DFT results

At the r2SCAN+SOC level, a 2D sheet of Fe2Ga2S5 [P63/mmc, no. 194] (1L nanosheet) (remark: not the ground state) shows a work function of 4.16 eV.
According to PBEsol, the (110) surface plane of Au3Ag2 [P4/m, no. 83] (9.0 Å slab) (remark: doubtful) has a work function of 4.71 eV.